GaAs₃O₉ (space group P2₁/c) by r2SCAN meta-GGA => net magnetization 0.00 μB/atom
MgBeAl₄Si₂N₈ (space group Pm) by r2SCAN meta-GGA => K0 206 GPa
Li₃Ca₃RhPd₂ (space group P-62m), (0001) face by r2SCAN+rVV10 => surface energy 0.92 J/m²
ZnGaPS (space group Pca2₁) by HSEsol => calculated energy gap 2.92 eV
BSBr (space group Pca2₁), P-on-S substitution by the study of a defect (r2SCAN+rVV10, against HSE06's band edges) => defect formation energy at mid-gap under the most favorable growth conditions 1.10 eV
AgSbO₃ (space group C2/m) by r2SCAN meta-GGA => formation energy from the elements -1.10 eV per atom
La₃Fe₂Sb₆ (space group P2₁/m) by r2SCAN meta-GGA => modulus of elasticity in shear 34 GPa, elastic modulus 87 GPa
Y₃FeO₆ (space group Cmc2₁), (110) face, sites: 1 by RPA, on RPBE's structures => hydrogen adsorption energy in the random phase approximation 0.23 eV
Ca₄LaAsSe₄ (space group I4/m), (001) face by r2SCAN+rVV10 => surface energy 0.60 J/m²
Ag₄PbCd₂SnS₈ (space group P-4), neutral Ag vacancy, under silver-rich conditions by r2SCAN+rVV10 => defect formation energy 0.97 eV
Mn3Sc4Cr2O12 (space group I41/amd), (001) surface by PET-MAD, on structures that it relaxed and DFT didn't (remark: on (001), next to Mn) => energy barrier for dissociating gaseous H₂ on the surface from a machine learning force field (MLFF), with structures optimised by the same model 1.06 eV, activation energy for H₂* dissociation (ML potential energies and geometries) 1.66 eV, H₂ dissociation TS energy from a machine-learning potential on structures it optimized 1.06 eV, E_ads(dissociated H₂, adjacent fragments, MLIP//MLIP) 0.05 eV
Hf₈HgZn₂C₆Bi (space group P2₁/m) by r2SCAN meta-GGA => surface energy weighted by Wulff facet area fractions 0.78 J/m², Wulff area fraction of the main facet family 74 %, flatness of the Wulff polyhedron 4.89
Sr12Ga14O33 (space group I-4) by HSE06 hybrid DFT => calculated energy gap 2.47 eV
SrIrSb (space group Pnma) by r2SCAN+rVV10 => ρ 9.62 g cm⁻³, energy relative to competing phases 128 meV per atom, cohesive energy Ec 4.78 eV per atom, D(EF) 0.53 per eV per atom
Ru2TlP2 (space group I4/mmm) by r2SCAN meta-GGA => V/N 20.8 Å³/atom
Ba₂MnPd₂ (space group P-3m1) by r2SCAN meta-GGA => ρ 5.37 g cm⁻³, energy relative to competing phases 43 meV per atom, cohesive energy Ec 3.55 eV per atom, D(EF) 0.39 per eV per atom